Crystal & Space group & System & Functional & Result \\
\hline
Nb$_{6}$CuP$_{2}$ & P$\bar{6}$2m & - & LDA (VWN) & density of states within about 0.4 eV of the Fermi level 0.758 states/eV per atom \\
Mg$_{2}$Cd$_{2}$ZnS$_{5}$ & Imm2 & (100) slab, 4.0 Å thick film & r2SCAN+D3(BJ)-ATM & ionization potential 6.3 eV \\